Task: estimate the DFT (r2SCAN) result for AlInSSe2 in P61.
Answer: total magnetic moment per atom 0.00 Bohr magnetons per atom

Task: estimate the DFT (r2SCAN) result for As2MnZn2 in P42/nmc.
Answer: total magnetic moment per atom 0.00 Bohr magnetons per atom

Q: What does DFT (r2SCAN) give for Cu5NbO4 in P1 (remark: the magnetic order is undecided)?
A: The total magnetic moment per atom is 0.05 Bohr magnetons per atom.

Q: What does DFT (PBEsol) give for hexagonal ReB2 in P63/mmc?
A: The total magnetic moment per atom is 0.00 Bohr magnetons per atom.